Calculations on PbGe7 (space group Pmm2, no. 25) with GFN1-xTB (tight binding) yield a DOS within ~0.2 eV of E_F of 0.051 states/eV per atom, a G_H of 27.57 GPa and a VRH-averaged elastic modulus E of 72.28 GPa.